Within r2SCAN+U, Sr2NiO3Cl (P4/nmm) is found to have an absorptance averaged over the solar spectrum in the opaque limit of 81 %, a VLT (10 nm film) of 80 %, an energy width ΔE of the hyperbolic window of 0.16 eV and a mean imaginary dielectric constant ε₂ due to interband transitions at wavelengths of 800 to 2500 nm of 6.2.
Rb2Zr3OF12 (R-3m) was studied in HSE06, where its calculated bandgap equals 7.55 eV.
La2Pd4AlSn3 (P-4m2) was studied in r2SCAN, where its cell volume per atom equals 22.0 Å3/atom.
C16H22STi (P-1) was studied in r2SCAN+rVV10, where its absolute value of the nuclear quadrupole coupling constant of sulfur equals 29.1 MHz and its maximum sulfur nuclear quadrupole resonance (NQR) frequency equals 14.7 MHz.
NbOCl3 (P-421m) was studied in r2SCAN+rVV10, where its NN Nb–O separation equals 1.78 angstrom and its NN Nb–Cl separation equals 2.28 angstrom.
K2Cu(SO4)Cl2 (Pnma) was studied in r2SCAN+U, where its 3p-projected electron count per Cl site in the occupied bands equals 5.6, its occupied Cl 3p band centre relative to the VBM equals -1.47 eV, its 2p-projected electron count per O site in the occupied bands equals 4.9 and its occupied O 2p band centre relative to the VBM equals -3.13 eV.
La6PN4 (Cmcm) was studied in HSE06, where its calculated bandgap equals 0.00 eV.
Within r2SCAN, Ta2RhAu (P4mm) is found to have a NN Ta–Rh separation of 2.66 angstrom and a NN Ta–Au separation of 2.76 angstrom.